r²SCAN+U run on BeAl2VO6 [P21/c] finished: D_calc = 4.03 g/cm3, E_hull (compound itself excluded from the hull) = 11 meV per atom